AFQMC run on Sr2Ge (Fm-3m, No. 225) finished: cohesive energy = 3.026 eV/atom
r2SCAN run on Mo2RhAl (P4/mmm) finished: formation energy = -0.27 eV per atom